Ba2TeH2 (I4/mmm), (101) surface, 12.4 Å film
functional: DFT-PBEsol
ionization energy: 2.67 eV

Sr2SbSnP (P21/m), (010) surface, 17.6 Å film
functional: r2SCAN+SOC
ionization energy: 3.89 eV

MgCdZn2O4 (I-4m2), (100) surface, 11.1 Å film
functional: DFT (LDA)
ionization energy: 4.87 eV

ZrS2I2, sheet
functional: r2SCAN+rVV10
ionization energy: 6.36 eV

tetragonal VPO₅ (P4/nmm), 2D form, 1L
functional: HISS
ionization energy: 9.54 eV

orthorhombic Pb₃CdSSe₃ (Imm2), 2D form, 2-layer
functional: optB88-vdW
remark: doubtful
ionization energy: 4.69 eV

orthorhombic SrScAgSeTe₂(010) surface (Cmcm), 14.1 Å thick film
functional: DFT (r2SCAN)
ionization energy: 3.29 eV

monoclinic Pb₄SnS₅(100) surface (C2/m), 12.0 Å thick film
functional: WC
ionization energy: 4.60 eV

SnAt2, Al substituting for Sn in a sheet, 1 in 12
functional: HISS
ionization energy: 4.95 eV

tetragonal GaAl₄As₃Sb₂(100) surface (I-4m2), 8.3 Å thick film
functional: hybrid DFT (HSE06)
ionization energy: 5.34 eV

orthorhombic ordered Mg₀.₅Cd₀.₅Te(110) surface (Pmn2₁), 11.9 Å thick film
functional: DFT-PBEsol
ionization energy: 5.59 eV

monoclinic SnZrBr₆ (C2/m), 2D form, 1L
functional: r2SCAN+D3(BJ)
ionization energy: 6.43 eV

anti-K2NiF4-type K₄OBr₂(100) surface, 7.7 Å thick film
functional: vdW-DF2
ionization energy: 3.03 eV

CuB2C8N8 (C2/m), sheet, 2 layers
functional: SOGGA
ionization energy: 8.84 eV

trigonal PbAl₂ZrO₆(11-20) surface (P-3m1), 5.2 Å thick film
functional: r2SCAN+rVV10
ionization energy: 4.72 eV

MoTe2 (P-6m2), sheet, 1 layer
functional: HISS+SOC
ionization energy: 5.05 eV
observed: MoTe2 (P63/mmc): ionisation energy = 4.9 eV ((0001) face, photoemission)